[r2SCAN+rVV10] rhombohedral Eu2PBr [No. 166]: Eu–P nearest-neighbor distance = 2.91 Å, Eu–Br nearest-neighbor distance = 3.20 Å
[r2SCAN] orthorhombic Y2Ni2Sn [No. 71]: ω_p (E ∥ a) = 4.1 eV, ħω_p,b = 2.9 eV, ħω_p,c = 3.8 eV
[r2SCAN] rhombohedral Y6TeO12 [No. 148]: ν of the strongest IR band = 391 cm-1, integrated intensity of the strongest infrared absorption band = 4084 km/mol, total intensity of the IR-active modes = 15620 km/mol, maximum polar-mode LO frequency ω_LO = 693 cm-1
[HSE06] monoclinic CaLaMnNbO6 [No. 7]: clamped-ion dielectric permittivity ε(∞) = 4.47, refractive index (RI) = 2.11, optical anisotropy Δn = 0.027, sub-bandgap reflectance = 0.128, electronic polarisability = 16.4 Å³ per formula unit
[r2SCAN] LuZnPO [R-3m]: root-mean-square displacement of oxygen along the c axis at 298 K = 0.072 Å, rms displacement of O perpendicular to c at 298 K = 0.080 Å
[r2SCAN and r2SCAN+rVV10] orthorhombic Sr3AlP3 [No. 64]: static dielectric constant κ = 15.4
[r2SCAN] LaNi2AsN [Cmcm]: ω_p (E ∥ a) = 3.3 eV, ħω_p,b = 2.8 eV, ħω_p,c = 3.3 eV
[r2SCAN+U] monoclinic Mg2NiTa2O8 [No. 15]: root-mean-square displacement of Mg along one axis at 298 K = 0.075 Å, root-mean-square displacement of Ni along one axis at 298 K = 0.069 Å, root-mean-square displacement of Ta along one axis at 298 K = 0.059 Å, root-mean-square displacement of O along one axis at 298 K = 0.075 Å